formula  space group  system  theory  remark  result
Eu2O2S(10-11)  P-3m1, no. 164  8.9 Å thick film  HSE06  doubtful  theoretical band gap 0.66 eV
Au5SiSb  P4/mmm  neutral Au-on-Si antisite, 28-atom cell  r²SCAN  -  N(E) within ~0.4 eV of EF 0.284 states/eV per atom
BaSrMnO4  I4mm, no. 107  Y_Sr, sublattice concentration 1/4  HSE06  -  theoretical largest energy gap near the Fermi level 0.735 eV; theoretical ε(lowest unoccupied) − ε(highest occupied) 0.000 eV; total spin moment ms of the cell 1 μB; highest spin magnetic moment among all atomic sites 3.398 μB
Ca2IrPtN2  Pmmm, no. 47  -  r²SCAN  -  lattice parameter a 3.725 Å; b lattice parameter 3.774 Å; cell parameter along the c axis 7.191 Å; density ρ 8.138 g/cm3; average nearest-neighbour interatomic distance 2.114 Å; average distance from Pt to its 2 nearest neighbors 1.887 Å
HfTiSi2O8  C222  neutral O vacancy (site 2 of 3), 48-atom cell  HSE06  -  average outward displacement of the defect's nearest neighbors -0.076 Å; maximum displacement of a host atom from its unrelaxed position 0.127 Å
Ti3TaRu4(110)  P4/mmm, no. 123  10.9 Å thick film  HSE06  -  work function Φ 4.65 eV
Zn2In3(100)  P4/mbm, no. 127  7.2 Å thick film  PBEsol  -  surface energy σ 0.56 J/m^2
ZrAgZn2  Cmcm, no. 63  -  PBEsol  -  N(E) within ~0.4 eV of EF 0.509 states/eV per atom